DFT results

[r²SCAN] CoHfSi (Pnma): elastic shear modulus = 106 GPa, Young's modulus = 265 GPa
[r²SCAN] Cu2CdGeSeS3 (Cm): λ (r2SCAN, 0.1 holes/atom) = 0.26, logarithmic average phonon frequency ω_log at 0.1 holes per atom in r2SCAN = 13.4 meV, superconducting T_c from an anisotropic r2SCAN calculation at a hole concentration of 0.1 per atom = 0.0 K, superconducting T_c at 0.1 holes/atom (r2SCAN) = 0.0 K
[r²SCAN] Ra3WO6 (Fm-3m): density = 8.65 g cm⁻³, energy relative to competing phases = 59 meV per atom, E_coh = 5.68 eV/atom
[HSE06] ordered AgInSe₀.₅S₁.₅ (C2), temperature: 300: lattice part of the thermal conductivity parallel to c at 300 K (Boltzmann transport theory, HSE06 hybrid DFT) = 1.59 W/(m K)
[r2SCAN+rVV10] Sb₃Se₂ (C2/m), (111) face (remark: perhaps lowered by a distortion): surface energy = 0.29 J/m^2
[derived from AMSET without the carriers' screening of phonons (r2SCAN's bands fitted to HSE06's, with spin-orbit coupling), and from the phonons' Boltzmann equation (r2SCAN)] Na₂GeSe₃ (P2₁/c): dimensionless figure of merit at 600 K, optimized over hole concentration, with the phonon thermal conductivity scaled from 300 K = 0.193
[r²SCAN] ordered Hf₀.₈Zr₀.₂N (I4/m): net magnetization = 0.00 Bohr magnetons per atom
[r²SCAN] ReSc₃O (C2/m): density = 6.91 g cm⁻³, energy relative to competing phases = 21 meV per atom, E_coh = 5.87 eV/atom, electronic density of states at the Fermi level N(E_F) = 0.54 per eV per atom
[r²SCAN] RuIr2 (Immm): density = 19.26 g cm⁻³, energy relative to competing phases = 5 meV per atom, E_coh = 6.86 eV/atom, electronic density of states at the Fermi level N(E_F) = 0.88 per eV per atom
[r²SCAN] Al₄Ag₈Sr (I4/mmm), (310) face: surface energy = 1.06 J/m^2
[HSE06] Cs3Ta(O2)4 (I-42m): calculated VBM–CBM gap = 5.42 eV
[r2SCAN+U] CuCrO4 (P-1): density = 3.98 g cm⁻³, energy relative to competing phases = -35 meV per atom